{"formula": "Al5W", "sg": "P6322", "case": "interstitial N", "xc": "LAK + defect scattering theory", "remark": "not checked against measurements; only the initial slope, as a whole at.% may add far less", "Δρ_0,avg/c in the dilute limit [μΩ cm per at.%]": 13.0}
{"formula": "N-covered Ni(100) at a coverage of 4.2 N atoms/nm², starting from the clean surface", "case": "reaction 1/2 N2(g) → N(surface), 0.96 nm² supercell", "xc": "rev-vdW-DF2//r2SCAN+rVV10", "remark": "r2SCAN+rVV10 missed its lab check; its electronic state is in doubt", "mean energy of reaction for building up this coverage from zero [eV]": -1.11, "mean energy change of the reaction on going from 1.0 nm⁻² to this coverage [eV]": -1.12}
{"formula": "bare C54-TiSi2(001)", "case": "C atom (bonded to 3 H and N; one of 6 alike) of intact adsorbed HfCp(NMe2)3, coverage 0.64 per nm²", "xc": "r2SCAN on r2SCAN+rVV10 geometries", "remark": "the thin slab distorts; the surface is metastable, as it has a lower form; partly dissociated, with a bond stretched by over 18%", "atoms-in-molecules (AIM) charge on C in the ground state [e]": 0.44, "highest minus lowest initial-state C 1s core-level shift (CLS) among like atoms [eV]": 0.31}
{"formula": "bare Mo(110) versus amorphous HfO2 with 6.7 OH per nm²", "case": "initial uptake of MoCl5 after the inhibitor pyridine (100 Pa; a full layer wherever it stays), precursor at 10 Pa", "xc": "transition-state theory on rev-vdW-DF2//r2SCAN+rVV10 (no better than guessing on published processes)", "remark": "this method missed its lab check on sticking probabilities; first steps on ideal surfaces, not a film's selectivity; one patch of a glass that a learned potential made; the limits are for a further step that takes 1 s or no time; this approach missed its lab check on selectivity; uptake on HfO2 may be too high; uptake on Mo(110) may be too high", "lower bound on log10 of the ratio of uptake rates, Mo(110) to HfO2, at 400 °C": -6.6, "lower bound on log10 of the ratio of uptake rates, Mo(110) to HfO2, at 550 °C": -8.6, "upper bound of log_10(r_Mo(110)/r_HfO2), r = uptake rate, at 400 °C": 0.0, "upper bound of log_10(r_Mo(110)/r_HfO2), r = uptake rate, at 550 °C": 0.0}
{"formula": "monoclinic hafnia", "sg": "#14", "case": "H–N complex (H_i–N_i), net magnetization 1 μB (q = +3), 0 μB (q = +2), metastable geometry for q = +2", "xc": "HSE06", "remark": "the pair isn't bound at some charges; such values missed their lab check", "Franck–Condon relaxation energy in charge state +3 after a vertical transition from charge state +2 [eV]": 1.84, "Huang–Rhys factor for lattice relaxation after the charge-state change +2 → +3, evaluated in charge state +3": 55, "effective mode energy in charge state +3, one-dimensional +3/+2 configuration coordinate [meV]": 30, "Franck–Condon relaxation energy in charge state +2 after a vertical transition from charge state +3 [eV]": 2.03, "Huang–Rhys factor for lattice relaxation after the charge-state change +3 → +2, evaluated in charge state +2": 41, "effective mode energy in charge state +2, one-dimensional +3/+2 configuration coordinate [meV]": 47}
{"formula": "aqueous [Sn(C2H3O2)(OH)3(H2O)2]", "case": "octahedral, singlet, ligand bound by 1 carboxyl O; ligand, in any protonation state: acetate", "xc": "ωB97M-V/SMD//B3LYP-D4 with 12 explicit outer waters", "Σq_IAO(outer H2O) [e]": -0.10}
{"formula": "gaseous NSi2H6", "case": "name: disilylaminyl radical", "xc": "CCSD(T)//ωB97X-D3(BJ)", "adiabatic electron affinity EA_ad [eV]": 3.04}
{"formula": "an interstitial N2 molecule in amorphous In2O3", "case": "at a site beside a void where it rests at charge 0 as an N2 molecule, with N bonded to In at 2.60 Å, and N bonded to no metal, Fermi level at the conduction band minimum, against N2 gas", "xc": "DD-PBE0", "remark": "a learned potential made the glass; not checked against measurements; without dispersion; one site in one model", "defect formation energy, q = 0 [eV]": 1.78}
{"formula": "S substituting for Al at the Σ3 (112)[1-10] symmetric tilt grain boundary in IrAl with the CsCl structure", "case": "solute at its minimum-energy site, area per solute 0.88 nm²", "xc": "r²SCAN", "r_min(S–Ir) measured from the solute [angstrom]": 2.32, "r_min(S–Al) measured from the solute [angstrom]": 2.46, "atoms-in-molecules (AIM) charge of the S solute atom [e]": -0.77, "S solute Voronoi volume [Å3]": 14.4}
{"formula": "a 3-atom Ru cluster on Cu(100)", "case": "lowest form found, unreacted with the surface", "xc": "RPBE", "remark": "the same calculation in r2SCAN+rVV10 missed its lab check", "average adatom–adatom binding energy per atom of the cluster, isolated-adatom reference (positive = attractive) [eV]": 0.86, "detachment energy of one atom to an isolated adatom [eV]": 1.19, "energy per atom above the bulk-metal reference [eV]": 1.94, "per-atom atomisation energy of the adsorbed cluster into gas-phase atoms, leaving the clean slab [eV]": 4.04}
{"formula": "an isolated pair of neutral Na and Cs atoms", "case": "lowest electronic state found, the interaction energy over the bare nuclei's repulsion", "xc": "scalar-relativistic r2SCAN", "remark": "not checked against measurements; the basis may hold a barely bound electron too tightly", "screening function φ(0.35 Å)": 0.121}
{"formula": "polar orthorhombic (Pca21) Hf0.5Zr0.5O2 with Pb on 9.38% of the cation sites and compensating vacancies on 4.69% of the O sites", "case": "stress-free, one quasi-random Zr15Hf14Pb3O61 cell, uniform polarization reversal with the polar and spacer layers swapping roles", "xc": "HSE06 on r2SCAN+rVV10 geometries", "remark": "not checked against measurements", "ΔE_sw (switching barrier) [meV per formula unit]": 48.7}
{"formula": "cyclo[C(CH2CH2)CH(O)CHCHCHCH]* + * → cyclo[C(CHCH2)CH(O)CHCHCHCH]* + H* over Ru(10-15)", "xc": "rev-vdW-DF2", "remark": "this method missed its lab check", "activation barrier relative to the adsorbed reactant [eV]": 0.33}
{"formula": "pristine (100) face of TiN", "case": "ordered monolayer of the thiol C6H6S (R-SH → RS* + ½ H2, R = phenyl)", "xc": "r2SCAN+rVV10 on rev-vdW-DF2 geometries", "remark": "this kind of calculation missed its lab check", "optimal packing density among 3.2, 3.74 and 4.48 (lowest energy per molecule) [molecules/nm²]": 3.20}
{"formula": "amorphous SiO2 film between (111)-oriented platinum electrodes", "case": "Pt atom (bonded to 9 Pt at 2.69 to 2.83 Å; in the electrode's outer plane) in a stack", "xc": "r²SCAN", "remark": "one small model of the interface; the stack has a lower, rebuilt form", "platinum net charge from Bader partitioning of the ground-state density [e]": -0.02}
{"formula": "dissociative electron capture by gaseous BF2(OH) to give BF(OH) + F⁻", "xc": "CCSD(T)//ωB97X-D3(BJ)", "remark": "not checked against measurements", "thermochemical onset at 0 K [eV]": 3.92}